First-principles data

When gaseous ZnMe(CH2SiMe3) (name: methyl(trimethylsilylmethyl)zinc) is calculated with ωB97M-V//ωB97X-D3(BJ), the change in cation energy upon geometry optimization from the neutral structure is -0.52 eV.
We ran r2SCAN-D4//PBE0-D3(BJ) on the gas-phase reaction BI → B + I (remark: not checked against measurements) and found that its BDE_298 is 333.8 kJ mol⁻¹.
When the gas-phase dissociative ionization e⁻ + SBr → S⁺ + Br + 2 e⁻ is calculated with PBE0-D3(BJ)//ωB97X-D3(BJ) (remark: not checked against measurements), the minimum energy thermochemically required for the reaction at 0 K is 13.04 eV.
We ran r2SCAN+rVV10 on Rh_2 on NH-terminated TiN(111), NH filling every site of the next N layer (lowest-energy 3D or upright configuration) (remark: an idealized termination) and found that its d_min(Rh-Rh) in the cluster is 2.34 Å, its shortest bond length to surface N is 2.03 Å, its Bader charge transfer from the cluster to the support (positive when the cluster loses electrons) is 0.01 e, its net Hirshfeld spin moment of the cluster is 1.6 μB and its E_adh (vs. isolated cluster at its as-adsorbed geometry, positive if bound) is 2.10 eV.
We ran binary-encounter-Bethe (BEB) theory on Hartree-Fock orbitals with an ωB97M-V threshold on gaseous GaMe2(O2CH) (name: (formato)dimethylgallium) (remark: not checked against measurements) and found that its electron-impact ionization rate constant (Maxwellian EEDF, T_e = 2 eV) is 1.7e-16 m³/s, its electron-impact ionization rate constant (Maxwellian EEDF, T_e = 3 eV) is 1.6e-15 m³/s, its electron-impact ionization rate constant (Maxwellian EEDF, T_e = 5 eV) is 1.3e-14 m³/s and its electron-impact ionization rate constant (Maxwellian EEDF, T_e = 10 eV) is 7.5e-14 m³/s.
When polar orthorhombic (Pca21) ZrO2 with S on 6.25% of the anion sites (unstressed Zr32O60S4 supercell, single-domain, long axis labelled 1, positive 3 along the polarization relative to the fluorite parent phase) is calculated with r2SCAN+rVV10 (remark: not checked against measurements), the elastic stiffness coefficient c11 (Voigt notation) is 346 GPa, the elastic stiffness coefficient c22 (Voigt notation) is 321 GPa, the elastic stiffness coefficient c33 (Voigt notation) is 315 GPa, the elastic stiffness coefficient c23 (Voigt notation) is 122 GPa, the elastic stiffness coefficient c13 (Voigt notation) is 104 GPa and the elastic stiffness coefficient c12 (Voigt notation) is 165 GPa.
We ran harmonic transition-state theory on r2SCAN+rVV10//rev-vdW-DF2 on the reaction SiH3Cl* → SiH3* + Cl* on Si-terminated CoSi2(111) precovered with 16.1 Si per nm² (1.12 nm² cell) (remark: the same calculation in rev-vdW-DF2 missed its lab check on clean surfaces' barriers) and found that its 200 °C forward rate constant, log10(k/s⁻¹) is 3.7, its 300 °C forward rate constant, log10(k/s⁻¹) is 5.1, its 400 °C forward rate constant, log10(k/s⁻¹) is 6.1, its log10 of the reverse rate coefficient in s⁻¹ per surface site at 300 °C, for unit coverages of the reacting species is -4.6 and its log₁₀ of the surface reaction probability per collision from the gas phase at 300 °C is -7.5.
We ran ωB97M-V//ωB97X-D3(BJ) on the gas-phase dissociative electron attachment e⁻ + GaCl3(py) → GaCl2(py)⁻ (as loosely held pieces) + Cl (py: pyridine) (remark: not checked against measurements) and found that its minimum energy thermochemically required for the reaction at 0 K is 2.04 eV.
We ran r2SCAN ΔSCF on HSE06 geometries on an O atom (bonded to 2 Al at 1.72 Å with an angle of 119°; 4.8 Å into the amorphous Al2O3 from the interface at the Ga face (0001) of GaN) in a stack of Al2O3 on GaN(0001) (remark: atoms' shifts narrowly missed their lab check; one small model of the interface; the glass has partly ordered) and found that its O 1s CLS vs. mean BE inside a-Al2O3 is -0.86 eV.
We ran r2SCAN-D4//ωB97X-D3(BJ) on Br atom elimination from SnClBr3 upon gas-phase electron capture to leave the SnClBr2⁻ anion (remark: not checked against measurements) and found that its minimum energy thermochemically required for the reaction at 0 K is -1.01 eV.
When the Σ21 (111) twist grain boundary in diamond-cubic C is calculated with DFT (PBEsol) (remark: from thin grains and few k-points, so it can be tenths of an eV off), the highest occupied level minus bulk valence band maximum is -0.11 eV and the lowest unoccupied level measured from the bulk CBM is 0.17 eV.
When wurtzite AlN with B on 16.7% of the cation sites ((0001) film at +2% biaxial strain, one quasi-random Al40B8N48 cell, single domain) is calculated with r2SCAN+rVV10 (remark: not checked against measurements), the elastic stiffness coefficient c11 (Voigt notation) is 382 GPa, the elastic stiffness coefficient c12 (Voigt notation) is 120 GPa, the elastic stiffness coefficient c13 (Voigt notation) is 116 GPa, the elastic stiffness coefficient c33 (Voigt notation) is 355 GPa and the elastic stiffness coefficient c44 (Voigt notation) is 132 GPa.
When the gas-phase dissociative electron attachment e⁻ + nHexNH2 → CH3CH2CH2CH2CH2CH2 + NH2⁻ (parent molecule: hexylamine) is calculated with PBE0-D3(BJ)//ωB97X-D3(BJ) (remark: not checked against measurements), the minimum energy thermochemically required for the reaction at 0 K is 2.97 eV.
When acac adsorbed on Pt(111) (acac: acetylacetonate) is calculated with r2SCAN+rVV10//rev-vdW-DF2 (remark: the same calculation in rev-vdW-DF2 missed its lab check), the E_form (ref. CH4(g), H2O(g), H2(g)) is 5.15 eV.
When the gas-phase reaction Ge(iBu)4 → Ge(iBu)3 + iBu is calculated with a collision-limit estimate on r2SCAN-D4//PBE0-D3(BJ) (remark: not checked against measurements), the log10 of the upper limit to the high-pressure-limit rate constant (s⁻¹) at 200 °C is -10.2, the log10 of the upper limit to the high-pressure-limit rate constant (s⁻¹) at 300 °C is -4.5 and the log10 of the upper limit to the high-pressure-limit rate constant (s⁻¹) at 400 °C is -0.5.
When the etch step (*N)2SiF2 + FNO(g) → (*N)SiF3 + *N(NO) (FNO breaking the Si-N back bond; once the site has reacted with 1 HF) on amorphous Si3N4 surface with 4.3 F/nm² and 4.3 NH/nm² (Si site with initial bond lengths Si-F 1.58, 1.58 Å and Si-N 1.72, 1.74 Å, breaking the 1.72 Å bond, 1.16 nm² cell) is calculated with r2SCAN+rVV10 (remark: its edge-sharing tetrahedra may be unusually reactive; one patch of a glass that a learned potential made; one site of one small amorphous model; the surface is metastable, as it has a lower form), the theoretical band gap of the thin slab with adsorbed products, including surface states is 2.72 eV.